formula, symmetry, functional, result
Ba2CaReO6, I4/m, HSE06, mean density of states in a window of roughly ±0.2 eV centred on E_F 0.408 states/eV per atom
Li2KAsI6, R-3, MACE-MPA-0 (machine-learned potential), V/N 39.7 Å³/atom